Calculated properties

HSE06@PBE gives a film with its surfaces parallel to the (10-10) planes of gallium nitride (GaN) (≈11-Å-thick layer) a VBM depth below vacuum of 6.5 eV.

DFT (PBEsol) predicts that the Ge2 Si3 Sn1 (11-20) surface in P3m1, no. 156 (hydrogen-terminated film, 4.0 Å thick) has a VBM depth below vacuum of 5.0 eV.

r2SCAN meta-GGA predicts that the Cs2 F3 H3 Pt1 (110) surface in Fmm2, no. 42 (t_film = 9.3 Å) has a VBM depth below vacuum of 5.8 eV.

PBE+D3 predicts that the ordered Cd0.5Zn0.5Se0.75Te0.25 (010) surface in Cm, no. 8 (t_film = 8.4 Å) has a VBM depth below vacuum of 5.5 eV.

DFT (PBE) gives the (11-20) facet of gallium aluminum indium phosphide (GaAlInP3) in P3m1, no. 156 (t_film = 7.9 Å) a VBM depth below vacuum of 5.5 eV.

DFT (PBE) predicts that the (110) surface of AlN in F-43m (15.6 Å film) has a VBM depth below vacuum of 5.6 eV. Experimentally, AlN (P63mc) has an ionisation energy of 9.5 eV (air-exposed epitaxial film, unchanged after sputter and anneal, synchrotron ARUPS).

DFT (PBEsol) predicts that the wurtzite gallium arsenide (10-10) surface (t_film = 3.4 Å) has a VBM depth below vacuum of 5.2 eV. When GaAs (F-43m) is measured, the ionisation energy is 5.56 eV.

DFT-LDA gives the Al2 B1 In1 Sb4 (11-20) surface in R3m, no. 160 (t_film = 10.5 Å) a VBM depth below vacuum of 4.7 eV.

revPBE+D3 predicts that a two-dimensional structure of Bi2 Se1 Te2 in R-3m, no. 166 (2 monolayers) has a VBM depth below vacuum of 5.1 eV.

HSE06@PBE predicts that a two-dimensional structure of ordered SnSe0.25S1.75 in P3m1, no. 156 (1 monolayer) (remark: doubtful) has a VBM depth below vacuum of 7.0 eV.

DFT-LDA predicts that the α-lead fluoride (010) surface in Pnma, no. 62 (t_film = 3.9 Å) has a VBM depth below vacuum of 7.1 eV.

HSE06@PBE predicts that the half-Heusler lithium zinc nitride (110) surface (t_film = 10.4 Å) has a VBM depth below vacuum of 4.7 eV.

DFT (PBE) gives a two-dimensional structure of Mo1 S1 Te1 in Cm, no. 8 (1 monolayer) (remark: doubtful) a VBM depth below vacuum of 4.9 eV.

DFT (PBE) predicts that the Ge1 N4 Si1 Sn1 (100) surface in P21/m, no. 11 (t_film = 14.2 Å) has a VBM depth below vacuum of 5.0 eV.

PBE+D3(BJ) predicts that the Cu1 I1 Lu1 N1 (11-20) surface in P3m1, no. 156 (t_film = 7.4 Å) has a VBM depth below vacuum of 3.7 eV.

r2SCAN+D3(BJ) gives a two-dimensional structure of Mo1 Se1 Te1 in C2/m, no. 12 (1 monolayer) a VBM depth below vacuum of 5.2 eV.

DFT-LDA gives the ordered ZnS0.2Se0.4Te0.4 (11-20) surface in R3m, no. 160 (t_film = 8.3 Å) a VBM depth below vacuum of 5.6 eV.

PBE+D3(BJ) gives a two-dimensional structure of S1 Se1 Sn1 in C2/m, no. 12 (2 monolayers) a VBM depth below vacuum of 6.1 eV.

HSE06 hybrid DFT predicts that the (010) facet of scandium aluminum nitride (ScAl5N6) in C2/m, no. 12 (t_film = 13.2 Å) has a VBM depth below vacuum of 5.5 eV.

DFT-LDA predicts that a sheet of WSSe in P-3m1 (3 layers) (remark: doubtful) has a VBM depth below vacuum of 5.4 eV.

HSE06@PBE predicts that the delafossite silver gallium oxide (11-20) surface in R-3m, no. 166 (t_film = 4.5 Å) has a VBM depth below vacuum of 6.3 eV.

PBE+U predicts that the (100) facet of lithium chromium fluoride (Li2CrF6) in P42/mnm, no. 136 (t_film = 4.6 Å) has a VBM depth below vacuum of 8.0 eV.

r2SCAN meta-GGA predicts that the (010) surface of SnGe2Te3 in Cm (4.3 Å film) has a VBM depth below vacuum of 4.8 eV.

r2SCAN+D4 gives the (10-10) facet of magnesium cadmium zinc oxide (MgCd2Zn3O6) in P31m, no. 157 (t_film = 5.1 Å) a VBM depth below vacuum of 5.8 eV.

DFT-LDA gives a (11-20) film of GeTe (about 8 Å thick, with Pb for the outermost Ge) a VBM depth below vacuum of 4.5 eV.

PBE+D3 gives the Br1 Cl2 K3 (001) surface in Immm, no. 71 (t_film = 6.9 Å) a VBM depth below vacuum of 5.4 eV.

DFT (PBEsol) gives the (001) facet of arsenopyrite (iron arsenic sulfide) (t_film = 5.3 Å) (remark: doubtful) a VBM depth below vacuum of 4.9 eV.

DFT-LDA predicts that the (001) facet of potassium iodide (KI) in Fm-3m, no. 225 (t_film = 17.5 Å) has a VBM depth below vacuum of 5.9 eV. When KI (Fm-3m) is measured, the ionisation energy is 7.3 eV (photoemission threshold).

LAK predicts that the (110) surface of YSc4N5 in I4/m (20.4 Å film) has a VBM depth below vacuum of 4.2 eV.

DFT (PBE) predicts that the (110) surface of zinc-blende AlP in F-43m (7.7 Å film) has a VBM depth below vacuum of 5.8 eV.

HSE06@PBE gives the ordered ZnSe0.5Te0.5 (11-20) surface in P3m1, no. 156 (t_film = 4.2 Å) a VBM depth below vacuum of 6.4 eV.

DFT-LDA predicts that the Al3 As2 P1 (100) surface in I-4m2, no. 119 (t_film = 7.9 Å) has a VBM depth below vacuum of 5.6 eV.